Simulation summary

Formula	Symmetry	Theory	Result	expt.
γ-InSe	-	DFT (LDA)	calculated lowest direct bandgap 0.228 eV	smallest direct gap = 1.35 eV (rhombohedral)
Co₂Pt	P-3m1	DFT (r2SCAN)	lattice constant a 2.637 angstrom; c lattice constant 6.262 angstrom; crystal density 13.78 g/cc; average nearest-neighbor distance 2.486 angstrom; mean nearest-neighbour (NN) distance of cobalt for a coordination number of 12 2.589 angstrom	-